Calculated properties

B3PW91 predicts that Al₃NP₂ (P3m1) (at 10 GPa) has a calculated band gap of 1.48 eV.
DFT-r2SCAN gives CuSO₄ (copper(II) sulfate) (I4̄) a net moment of 0.17 μB per atom.
DFT-r2SCAN predicts that CaCs₂MgSe₆Y₂ (Amm2) has a calculated band gap of 2.64 eV.
r²SCAN+rVV10 gives Ni₆TiZr (Cmmm) an energy of formation of -0.37 eV per atom.